Fe2CoAg (Pmmm) by PET-OMat-S (machine-learned potential) => lowest optical phonon at the zone centre (negative if imaginary) 126.2 cm⁻¹
Ba$_{2}$ZrTiO$_{6}$ (No. 99), biaxial ε$_{∥}$ = -1%, (001) plane by DFT (PBE) (remark: doubtful) => hole mass (harmonic mean over directions) 1.271 m_e